Crystal, Symmetry, Case, Functional, Remark, Result
amorphous Al2O3 surface with an OH density of 7.2 nm⁻², -, "reaction O-H* + HfCp2Me2 → O-Hf(C5H5)2Me* + CH4 (HfCp2Me2 = bis(cyclopentadienyl)dimethylhafnium), surface cell area 1.11 nm²", r2SCAN+rVV10, one patch of a glass that a learned potential made; the slab has a lower form, Bader charge of the reacting O atom at the transition state -1.47 e; Bader charge of the reacting H atom at the transition state 0.50 e; Bader charge of the reacting Hf atom at the transition state 2.26 e; Bader charge of the reacting C atom at the transition state -0.42 e
CrOF3⁻(g) → CrOF2(g) + F⁻(g), -, -, ωB97M-V//ωB97X-D3(BJ), not checked against measurements; the double hybrid and the other functionals disagree, dissociation energy at 0 K 4.14 eV
"initially bare Cu(111), after adsorbing 4.6 Br per nm²", -, "reaction 1/2 Br2(g) → Br(surface), 0.66 nm² cell", rev-vdW-DF2//r2SCAN+rVV10, r2SCAN+rVV10 missed its lab check, mean reaction energy (from zero up to this coverage) -1.84 eV; mean reaction energy (from 1.5 per nm² up to this coverage) -1.87 eV
gaseous YCl3(CO), -, -, PBE0-D3(BJ), -, Y-Cl distance (centre to ligand) 2.443 Å; Y-C distance (centre to ligand) 2.606 Å; intrinsic atomic orbital charge on the central Y 1.15 e; Bader charge on the central Y 2.13 e
"hydroxylated monoclinic HfO2(-111), with 2.3 terminal OH and 2.3 bridging OH per nm²", -, "surface Hf atom (bonded to 6 O, and to O of the adsorbate; 1.8 Å below the adsorbate-free surface's top heavy atom) beside intact adsorbed acetic acid, coverage 0.76 per nm²", r2SCAN+rVV10, "at best metastable, as a reacted form is lower", shortest bond length Hf-O 2.08 Å; longest bond length Hf-O 2.25 Å; bond length Hf-O (to the adsorbate) 2.18 Å
alpha-Ge, -, "divacancy (V_Ge–V_Ge), at the measured lattice, charge -2, spin 1, about C2h symmetry, nucleus: Ge with 4 Ge at 2.45 to 2.46 Å, 6.71 Å from the atom with the most spin, mean of 2 alike", PBEsol on HSE06 geometries, the ground state is unsure; probably depends on the cell's size, net spin on the atom (in its Voronoi cell) 0.011 electrons
clean W(110) surface, -, "reaction HfCp(NMe2)3 → Hf(C5H5)(NMe2)2* + NMe2* (HfCp(NMe2)3 = (cyclopentadienyl)tris(dimethylamido)hafnium) at a full inhibitor layer of 3-hexyne (bound by hexyne → C6H9* + ½ H2; 3.4 per nm²), in-plane cell area 1.48 nm², pressure of the gas 10 Pa", transition-state theory on rev-vdW-DF2//r2SCAN+rVV10, "not checked against measurements; from a constrained structure, not a true saddle; the final products' energy is unknown; the inhibitors move aside, over an unknown barrier; with estimated vibrations", "log10 of the net rate per site in s⁻¹, ignoring competing reactions (150 °C) -56.6; log10 of the net rate per site in s⁻¹, ignoring competing reactions (250 °C) -47.1; log10 of the net rate per site in s⁻¹, ignoring competing reactions (350 °C) -40.7"
"unsaturated Si bond (backing atoms Ge, Ge, O) in the vicinity of the boundary between HfO2/SiO2 and Si0.75Ge0.25(001) constrained to the Si in-plane lattice parameter", -, "0.4 Å into the Si0.75Ge0.25 from interface 4, the lower (001) face of Si0.75Ge0.25 against SiO2, total charge +1, reaction: Si-H + H on an anion → bare Si + H2", HISS, one path at one site in one model; the same calculation in HSE06 missed its lab check, "energy of the transition state relative to the neutral dangling bond alone, H2 in the gas and a hole at the valence edge of Si0.75Ge0.25 0.46 eV; energy of the final state relative to the neutral dangling bond alone, H2 in the gas and a hole at the valence edge of Si0.75Ge0.25 -0.23 eV"
ZnO (space group P63mc) with 2.08% F occupancy of the O sites (8.8×10²⁰ F atoms per cm³), -, "periodically doped with neutral impurities, r2SCAN cell parameters from before doping, excluding SOC", HSE06 on r2SCAN geometries, not checked against measurements, Fermi level above the conduction band edge (undoped host with as many electrons in jellium) 1.038 eV
decomposition of chemisorbed or physisorbed AlH2F to surface-bound AlHF and H on Al/Ni-terminated NiAl(110), -, -, harmonic transition-state theory on rev-vdW-DF2, this method missed its lab check on barriers, "log10 of the forward rate constant in s⁻¹ (200 °C) 12.7; log10 of the forward rate constant in s⁻¹ (300 °C) 12.8; log10 of the forward rate constant in s⁻¹ (400 °C) 12.9; log10 of the backward rate constant in s⁻¹ (300 °C, per site at unit coverages) 11.0; log10 of the reaction probability per collision from the gas (300 °C) 0.0"
O interstitial in amorphous In-Ga-Zn-O (In:Ga:Zn = 1:2:1), -, "at a site where it rests at charge 0 as a peroxide ion, with O bonded to Zn at 2.08 Å, Ga at 2.17 Å, In at 2.22 Å, and O bonded to Ga at 2.12 Å, In at 2.18 Å, Fermi level at the conduction band minimum, against ½O2", HISS, "a learned potential made the glass; not checked against measurements, and a related check on crystals missed; one site in one model", formation energy (charge 0) 1.06 eV; formation energy (charge -2) -2.25 eV
amorphous ternary oxide containing indium and zinc in a mole ratio of 1 to 1, -, "Zn atom (bonded to 4 O at 1.93 to 2.15 Å), pristine, quenched model 4", HSE06 on r2SCAN geometries, such values missed their lab check; a learned potential made the glass, quadrupole coupling C_Q of ⁶⁷Zn 15.0 MHz
PtAl, "P2_13, No. 198", "freestanding [111]-oriented nanowire, 0.59 nm in diameter,, 16 atoms per unit cell, composition Al8Pt8", PBEsol on rescaled r2SCAN geometries, partly reconstructed from the ideal cut, density of states at the Fermi level 0.651 states/(eV atom)
reaction Ir(EtCp)(cod)* + H* → Ir(cod)* + EtCpH* on Si-terminated IrSi(011) (axes b < a < c), -, "EtCpH: 1-ethylcyclopentadiene, cod: 1,5-cyclooctadiene", RPBE//rev-vdW-DF2, this method puts whole depositions too far uphill, reaction energy (each species adsorbed separately) -2.14 eV
gas-phase reaction Zr(OSiMe3)4 → Zr(OSiMe3)3 + OSiMe3, -, -, ωB97M-V//PBE0-D3(BJ), not checked against measurements, bond dissociation enthalpy at 298 K 564.8 kJ/mol; Gibbs energy of reaction at 298 K and 1 bar 501 kJ/mol; Gibbs energy of reaction at 500 K and 1 bar 455 kJ/mol; Gibbs energy of reaction at 700 K and 1 bar 409 kJ/mol
isolated system of one neutral beryllium atom and one neutral technetium atom, -, "most stable electronic state found, E = 0 for the dissociated atoms", scalar-relativistic ωB97M-V, not checked against measurements, interaction energy (0.8 Å apart) 80.79 eV; interaction energy (0.9 Å apart) 48.86 eV; interaction energy (1 Å apart) 29.79 eV; interaction energy (1.1 Å apart) 18.49 eV; interaction energy (1.2 Å apart) 11.22 eV; interaction energy (1.3 Å apart) 6.809 eV
an isolated pair of neutral N and Sc atoms, -, lowest electronic state found, scalar-relativistic r2SCAN, -, highest occupied orbital energy (0.9 Å apart) -2.39 eV; highest occupied orbital energy (1 Å apart) -2.39 eV; highest occupied orbital energy (1.1 Å apart) -2.49 eV; highest occupied orbital energy (1.2 Å apart) -2.89 eV; highest occupied orbital energy (1.3 Å apart) -3.22 eV; highest occupied orbital energy (1.4 Å apart) -3.43 eV
hydroxylated m-ZrO2(-111) slab with 4.5 bridge-bonded OH per nm² of surface, -, "Zr atom (in C9H17N2Zr; bonded to 2 N and 5 C, and to 2 O of the surface) of the adsorbed product of the step O-H* + ZrCp(NMe2)3 → O-Zr(C5H5)(NMe2)2* + HNMe2, surface concentration Γ = 0.75 nm⁻²", r2SCAN+rVV10, the product may have lower forms, shortest bond length Zr-N 2.24 Å; longest bond length Zr-N 2.27 Å; shortest bond length Zr-C 2.60 Å; longest bond length Zr-C 2.63 Å; shortest bond length Zr-O (to the surface) 1.93 Å; longest bond length Zr-O (to the surface) 2.21 Å
amorphous ternary oxide containing indium and zinc in a mole ratio of 5 to 1, -, "O atom (of a hydroxyl; neighbours In at 2.27 Å (which has 5 O), In at 2.39 Å (6 O), In at 2.43 Å (6 O); H at 0.976 Å; 0.98 Å from the defect) at interstitial H (charge +1; as a hydroxyl; nearest metals In at 2.4 Å, In at 2.5 Å, In at 2.6 Å, In at 2.8 Å and In at 3.3 Å)", r2SCAN ΔSCF, "a learned potential made the glass; without the cell's charged background, about 0.2 eV higher per unit of positive charge", core-level O 1s binding-energy shift (relative to its element's mean in the defect-free film) 1.28 eV
elementary step CH2CHCHCH2O* + O* → CH2CHCCH2O* + OH* on Ru(10-15), -, -, harmonic transition-state theory on rev-vdW-DF2, this method missed its lab check on barriers, "log10 of the forward rate constant in s⁻¹ (200 °C, per site at unit coverages) -5.6; log10 of the forward rate constant in s⁻¹ (300 °C, per site at unit coverages) -2.4; log10 of the forward rate constant in s⁻¹ (400 °C, per site at unit coverages) -0.1; log10 of the backward rate constant in s⁻¹ (300 °C, per site at unit coverages) 0.6"
the reaction HCOOH* → HCO* + OH* on Ir(111) precovered with 11.6 F per nm², -, 1.03 nm² cell, rev-vdW-DF2, this method missed its lab check on clean surfaces' barriers; any barrier to entering the layer is left out, energy of the transition state relative to the gas-phase reactant -1.05 eV
a-Ga2O3, -, hydroxyl's H at interstitial H (charge +1), LAK on r2SCAN geometries, "such values missed their lab check, which had only other elements; a learned potential made the glass; some sites include a lasting rearrangement of the glass", size of the quadrupole coupling C_Q of ²H (mean over 16 sites) 0.239 MHz; size of the quadrupole coupling C_Q of ²H (lowest of 16 sites) 0.168 MHz; size of the quadrupole coupling C_Q of ²H (highest of 16 sites) 0.293 MHz; scatter (1σ) of the size of the quadrupole coupling C_Q of ²H (over 16 sites) 0.046 MHz
aqueous cleavage of the Si-O bond of Si(OSiH3)2(CH3)-OSiH3 (a cluster model of a low-k organosilicate) by H2O2 (keeping its O-O bond), -, "extra explicit waters: 3, etchant: 1 M, mechanism: associative", ωB97M-V/C-PCM//B3LYP-D4, this method missed its lab check, "Gibbs energy of the reactant complex relative to the separated reactants (25 °C) 34.4 kJ/mol; Gibbs energy of the intermediate relative to the separated reactants (adduct, 25 °C) 116.2 kJ/mol; Gibbs energy of the product complex relative to the separated reactants (25 °C) 47.2 kJ/mol"
Ni grown pseudomorphically on Ta(110), -, -, r2SCAN+rVV10, this method missed its lab check on wetting, "energy per atom to add monolayer 1 from the unstrained bulk metal (negative if it wets) -0.23 eV; energy per atom to add monolayer 2 from the unstrained bulk metal 0.63 eV; energy per atom to add monolayer 3 from the unstrained bulk metal 0.51 eV; change in surface energy from the first monolayer, against the bulk metal -0.48 J/m²; binding energy per atom of the first monolayer against free atoms (positive if bound) 5.08 eV; energy per atom to bury the first monolayer under the substrate's top layer 0.48 eV"
SF6 on a Si(100)-(2×1) slab whose dimer atoms each carry one H, -, "coverage 0.85 per nm², reacted: split into SF4 (unbound) and 2 × F (on Si), 2 S-F bonds opened", RPBE-D3//r2SCAN+rVV10, not checked against measurements; other products may be lower, reactive adsorption energy from the gas (negative if exothermic) -3.94 eV
β-WB, "Cmcm, No. 63", -, r2SCAN, not checked against measurements, "product ρλ of resistivity and mean free path (constant mean free path, along a) 8.94 ×10⁻¹⁶ Ω m²; product ρλ of resistivity and mean free path (constant mean free path, along b) 7.65 ×10⁻¹⁶ Ω m²; product ρλ of resistivity and mean free path (constant mean free path, along c) 5.69 ×10⁻¹⁶ Ω m²; product ρλ of resistivity and mean free path (constant mean free path, averaged over directions) 7.17 ×10⁻¹⁶ Ω m²"
"unrelaxed (coherent) Si0.5Ge0.5(001)-(2×1) layer with the in-plane lattice of Si, −2.0% strain, H-terminated surface", -, "reaction Si2H6(g) + H* → SiH3* + SiH4(g) (exchange with a surface group; the molecule's Si atom gives one of its own H atoms to the leaving group, and takes the surface's) at a surface Si atom, 2.36 nm² supercell", ωB97M-V//r2SCAN+rVV10 with a CCSD(T) cluster correction, not checked against measurements; one random arrangement of the alloy, "adsorption energy before reaction (negative if bound) -0.48 eV; reaction energy (from the separated reactants to the separated products) -0.35 eV; reaction energy (from the separated reactants to the adsorbed products, before desorption) -0.54 eV; desorption energy of the gaseous product 0.20 eV"
bare (100) face of TiN, -, "C atom (in C8H10O2Ru; bonded to 3 H and C; 3.3 Å above the adsorbate-free surface's top heavy atom) of the adsorbed product of the step Ru(dmbd)(CO)3 → Ru(dmbd)(CO)2* + CO* (dmbd = 2,3-dimethylbutadiene), surface concentration Γ = 0.86 nm⁻²", r2SCAN+rVV10, the product may have lower forms, shortest bond length C-H 1.09 Å; longest bond length C-H 1.10 Å; bond length C-C 1.50 Å
β-Si3N4(0001) with 6.0 NH2/nm² and 6.0 NH/nm², -, "band of the symmetric Si-N stretch of NH bonded to two Si (mixed with the rock of CH3 bonded to Si; symmetric Si-C stretch of CH3 bonded to Si; one mode per cell) at the reacting site after the step N-H* + SiMe2(NMe2)2 → N-SiMe2(NMe2)* + HNMe2, 1.5 nm² surface cell", r2SCAN+rVV10, "not checked against measurements; the product may have lower forms; less sure, as it couples to atoms that were held", "infrared intensity (per cell, field normal to the surface) 2.0 km/mol"
gas-phase ion-pair formation e⁻ + SnMe3Br → SnMe3⁺ + Br⁻ + e⁻, -, -, ωB97M-V//ωB97X-D3(BJ), not checked against measurements, thermochemical threshold energy at 0 K 6.72 eV
Re2C, P63/mmc, "averaged over orientations, single crystal with fully diffuse surfaces", r2SCAN + SOC + a Boltzmann size-effect model, not checked against measurements; its bulk resistivity comes from a calculation that missed its lab check, thin-film resistivity at 295 K (5 nm thick) 21.5 μΩ cm; thin-film resistivity at 295 K (10 nm thick) 15.5 μΩ cm; thin-film resistivity at 295 K (20 nm thick) 12.3 μΩ cm; thin-film resistivity at 295 K (50 nm thick) 10.3 μΩ cm
shorted capacitor of polar (Pca21) Hf0.5Zr0.5O2 (001) on Ti-ended TiN(111) and under W(110), -, "8 cation planes thick, ordered alloy, rock-salt TiN and bcc W strained to fit the film, abrupt single-domain model, polarization counted from cubic fluorite, polarized away from the top interface, planes counted from the interface that the polarization points away from", r2SCAN+rVV10, not checked against measurements; the film became distorted at an interface, mean cation Bader charge in cation plane 7 2.54 e; mean cation Bader charge in cation plane 8 1.97 e